crystal	space group	case	method	remark	result
beta-trisilicon tetranitride	-	O atom occupying a N lattice site next to Si on the N site, charge -1, C1 symmetry, atom: the defect's O, with 2 Si as neighbours	r2SCAN meta-GGA	-	single-atom (Einstein) wavenumber (stiffest axis, with all other atoms held) 973 cm-1; single-atom (Einstein) wavenumber (middle axis, with all other atoms held) 453 cm-1; single-atom (Einstein) wavenumber (softest axis, with all other atoms held) 344 cm-1
monoclinic hafnium(IV) oxide	P21/c	N atom occupying an O lattice site next to F in an interstitial position, charge -1, spin 1/2, on the O site with 3 Hf at a mean 2.08 Å, about C1 symmetry, nucleus: Hf with 6 O at 2.04 to 2.27 Å and 1 N at 2.15 Å, 2.15 Å from the atom with the most spin	HSE06 hybrid DFT	this charge is never the stable one; the isotropic part lacks core polarization	principal ¹⁷⁷Hf hyperfine value (smallest in size) -17.7 MHz; principal ¹⁷⁷Hf hyperfine value (middle in size) -17.9 MHz; principal ¹⁷⁷Hf hyperfine value (largest in size) -19.6 MHz